Computed values

Formula  Space group  Functional  ΔEf [eV atom⁻¹]
rhombohedral ordered Sc0.8In0.2N  R-3m, #166  DFT (r2SCAN)  -1.75